## Mg6MnAs2 (P-62m, No. 189), uniaxial [0001] strain of -1.5%
TM results
density of electronic states g(E) within roughly 0.2 eV on either side of the Fermi level: 0.520 states/eV per atom
spin polarisation near the Fermi level: -58.95 %
largest on-site spin moment: 3.608 μ_B
E_strain: 0.680 meV per atom
applied uniaxial stress (σ > 0 for tension): -0.701 GPa

## fluorite-type PtAl2 (Fm-3m)
DFT-LDA results
density of electronic states g(E) within roughly 0.2 eV on either side of the Fermi level: 0.391 states/eV per atom
average electron speed at the Fermi level: 9.970 10⁵ m/s
GH: 42.93 GPa
polycrystalline Young's modulus (Hill): 117.2 GPa
elastic constant C11: 193.3 GPa
elastic constant C12: 121.0 GPa

## Ti2Mo5Co (Pmmm, No. 47)
PET-OMat-S (machine-learned potential) results
mean atomic volume: 15 Å3/atom

## Rh2CoPb (I4/mmm)
DFT (PBEsol) results
VRH Poisson's ratio: 0.360
longitudinal sound speed in the polycrystalline material: 4.559 km s⁻¹
S-wave velocity of the polycrystalline material: 2.134 km s⁻¹
elastic Debye temperature θD: 290.6 K